First-principles data

formula & space group & case & method & remark & electron affinity [eV] \\
\hline
Rb2MgCl2I2 & I4/mmm & (100) surface, 5.1 Å film & r2SCAN+rVV10 & - & 1.65 \\
(100)-oriented MgTl$_2$SiSe$_4$ surface & I-42m & 4.0 Å film & PBEsol & - & 4.61 \\
Ga5N2PAs2 & R3m & (11-20) surface, 3.6 Å film & HSE06 & - & 3.25 \\
(11-20)-oriented Sn$_4$GeTe$_5$ surface & R-3m & 8.8 Å film & LDA & - & 4.30 \\
(001)-oriented RbTlAu$_2$I$_4$ surface & I222 & 13.0 Å film & PBEsol & - & 3.46 \\
(010)-oriented InGa$_3$N$_2$Sb$_2$ surface & Cm & 5.7 Å film & HSE06 & - & 4.04 \\
ZrTi$_2$Sn$_2$S$_{10}$ & C2/m & 2D sheet, 1 layer & HSE06+D3(BJ) & - & 5.64 \\
(100)-oriented SiGe surface & Fmmm & 13.7 Å film, hydrogen-capped & r2SCAN+SOC & - & 3.72 \\
(100)-oriented Mg$_3$Hg$_2$Se$_5$ surface & I-4m2 & 6.4 Å film & r²SCAN & - & 4.07 \\
SnPtO$_4$ & C2/m & 2D sheet, 3 layers & sX-LDA & - & 5.53 \\
(010)-oriented In$_2$Ga$_2$STe$_5$ surface & Cm & 6.2 Å film & PBEsol & doubtful: the cells may differ in a second way, such as a distortion that only some of them made, so their differences needn't come from the stated change & 4.08 \\
(001)-oriented MgPb$_2$S$_3$ surface & Immm & 12.2 Å film & MS1 & - & 3.17 \\